We ran r²SCAN on the (102) surface of BaZnAsF in P4/nmm (ending in ZnF over BaAs) and found that its surface energy is 0.49 J/m2.

When the (100) surface of YRuSi in Pnma (ending in Y over Ru) is calculated with r²SCAN, the surface energy is 1.85 J/m2.